First-principles data

When a freestanding ZrO₂ membrane with (010) faces and 6 cation layers, derived from the polar oIII polymorph (Pca2_1) (polar axis c, with 2 × (O replaced by NH) on each face per 27 Å² cell) is calculated with r2SCAN on r2SCAN+rVV10 geometries (remark: not checked against measurements; sensitive to the arrangement of H), the vacuum-level difference ΔE_vac between the two sides (absolute value) is 0.00 eV. We ran HSE06 on r2SCAN geometries on an O atom (bonded to 2 In and 1 Ga; 3.71 Å from the defect) at an O vacancy holding one H (charge +1; as H on metal; the missing O was bonded to 2 Ga and 1 Zn; nearest metals Ga at 1.9 Å, Zn at 1.9 Å, Ga at 2.4 Å, Ga at 3.7 Å and Zn at 3.9 Å) in amorphous In-Ga-Zn-O (In:Ga:Zn = 1:3:2) (remark: such values missed their lab check; a learned potential made the glass) and found that its NQCC C_Q for ¹⁷O is -4.05 MHz. When the gas-phase reaction Pt(iPrCp)2 → Pt(iPrCp) + iPrCp is calculated with CCSD(T)//PBE0-D3(BJ) (remark: not checked against measurements), the DH_298 (bond dissociation enthalpy) is 350.4 kJ/mol. When the reaction N-H* + SiH3(NSi2H6) → N-SiH3* + disilazane on amorphous Si3N4 with 4.3 NH2 and 4.3 NH per nm² (1.16 nm² cell, gas at 10 Pa) is calculated with transition-state theory on rev-vdW-DF2//r2SCAN+rVV10 (remark: this method missed its lab check on sticking probabilities; its edge-sharing tetrahedra may be unusually reactive; one patch of a glass that a learned potential made; the slab has a lower form; with estimated vibrations), the log10 of the site-normalised net rate (s⁻¹) at 150 °C, parallel reactions not considered is -5.7, the log10 of the site-normalised net rate (s⁻¹) at 250 °C, parallel reactions not considered is -4.9, the log10 of the site-normalised net rate (s⁻¹) at 350 °C, parallel reactions not considered is -4.3 and the log10 of the site-normalised net rate (s⁻¹) at 450 °C, parallel reactions not considered is -3.8.